DFT results

Crystal & Space group & Method & Magnetic moment [Bohr magnetons per atom] \\
\hline
SrPb4Se5 & I4/m & r2SCAN+rVV10 & 0.00 \\